Computed values

Bi2TeSe in P3m1, -1% biaxial strain in the (0001) plane
functional: PET-OMat-S+D3(BJ) (machine-learned potential)
average volume per atom: 31.3 Å^3/atom

MgSnZn2O4 in C2/m, at 8 GPa
functional: DFT (r2SCAN)
average volume per atom: 11.0 Å^3/atom

AlGa2P3 in P3m1
functional: GFN1-xTB (tight binding)
average volume per atom: 22.1 Å^3/atom

Ge4TiV in F222, ε_[010] = +3%, uniaxial
functional: DFT (r2SCAN)
average volume per atom: 15.5 Å^3/atom